Calculated properties

hafnium zirconium nitride Hf4ZrN5 (space group I4/m); r2SCAN; degree of elongation of the equilibrium particle shape: 1; equilibrium crystal shape (ECS) flatness: 1; average surface energy of the equilibrium crystal shape: 1.63 J/m2; ΔE_f (5 nm particle): -1.718 eV/atom; sphericity (Wulff construction): 0.81
calcium mercury carbide CaHgC4 (space group Fmmm); r²SCAN+rVV10; degree of elongation of the equilibrium particle shape: 1.02; equilibrium crystal shape (ECS) flatness: 3.99; area fraction of the dominant facet family in the Wulff shape: 48 %; average surface energy of the equilibrium crystal shape: 0.95 J/m2; ΔE_f (5 nm particle): -0.042 eV/atom; sphericity (Wulff construction): 0.69
calcium vanadium oxide CaV3O6 (space group P42/nmc); r2SCAN; degree of elongation of the equilibrium particle shape: 1.08; equilibrium crystal shape (ECS) flatness: 1; area fraction of the dominant facet family in the Wulff shape: 25 %; average surface energy of the equilibrium crystal shape: 1.32 J/m2; ΔE_f (5 nm particle): -2.697 eV/atom; sphericity (Wulff construction): 0.97
Sc3AsSe2 (space group Immm); r2SCAN; degree of elongation of the equilibrium particle shape: 1; equilibrium crystal shape (ECS) flatness: 1.01; average surface energy of the equilibrium crystal shape: 0.61 J/m2; ΔE_f (5 nm particle): -1.671 eV/atom; sphericity (Wulff construction): 0.82
Zr5CSb3 (space group Pnma); r2SCAN; degree of elongation of the equilibrium particle shape: 1.3; equilibrium crystal shape (ECS) flatness: 2.15; area fraction of the dominant facet family in the Wulff shape: 51 %; average surface energy of the equilibrium crystal shape: 0.63 J/m2; ΔE_f (5 nm particle): -0.526 eV/atom; sphericity (Wulff construction): 0.79
MoB2O6 (space group P2/c); r2SCAN; degree of elongation of the equilibrium particle shape: 1.11; equilibrium crystal shape (ECS) flatness: 1.9; area fraction of the dominant facet family in the Wulff shape: 42 %; average surface energy of the equilibrium crystal shape: 0.20 J/m2; ΔE_f (5 nm particle): -2.271 eV/atom; sphericity (Wulff construction): 0.79
CsLiGa2Te2Se2 (space group I-4m2); r²SCAN+rVV10; degree of elongation of the equilibrium particle shape: 1; equilibrium crystal shape (ECS) flatness: 1.08; area fraction of the dominant facet family in the Wulff shape: 57 %; average surface energy of the equilibrium crystal shape: 0.41 J/m2; ΔE_f (5 nm particle): -0.792 eV/atom; sphericity (Wulff construction): 0.93
barium nickel oxide Ba3NiO4 (space group R-3); r²SCAN+U; degree of elongation of the equilibrium particle shape: 1; equilibrium crystal shape (ECS) flatness: 1.24; area fraction of the dominant facet family in the Wulff shape: 23 %; average surface energy of the equilibrium crystal shape: 0.68 J/m2; ΔE_f (5 nm particle): -2.303 eV/atom; sphericity (Wulff construction): 0.93
Zr10ON10 (space group P1); r2SCAN (remark: with most of the surface rearranged); degree of elongation of the equilibrium particle shape: 1; equilibrium crystal shape (ECS) flatness: 2.31; area fraction of the dominant facet family in the Wulff shape: 54 %; average surface energy of the equilibrium crystal shape: 1.36 J/m2; ΔE_f (5 nm particle): -1.861 eV/atom
Mg2ZrIn4 (space group I4/mmm); r²SCAN+rVV10 (remark: with most of the surface rearranged); degree of elongation of the equilibrium particle shape: 1.01; equilibrium crystal shape (ECS) flatness: 1; area fraction of the dominant facet family in the Wulff shape: 46 %; average surface energy of the equilibrium crystal shape: 1.10 J/m2; ΔE_f (5 nm particle): -0.058 eV/atom; sphericity (Wulff construction): 0.96
calcium bismuth oxide CaBi2O5 (space group Pbca); r2SCAN (remark: with most of the surface rearranged); degree of elongation of the equilibrium particle shape: 1.07; equilibrium crystal shape (ECS) flatness: 1.08; area fraction of the dominant facet family in the Wulff shape: 27 %; average surface energy of the equilibrium crystal shape: 0.76 J/m2; ΔE_f (5 nm particle): -1.580 eV/atom; sphericity (Wulff construction): 0.95
NbMoInB2 (space group Cmcm); r²SCAN+rVV10; degree of elongation of the equilibrium particle shape: 1.07; equilibrium crystal shape (ECS) flatness: 5.57; area fraction of the dominant facet family in the Wulff shape: 75 %; average surface energy of the equilibrium crystal shape: 0.88 J/m2; ΔE_f (5 nm particle): -0.381 eV/atom; sphericity (Wulff construction): 0.58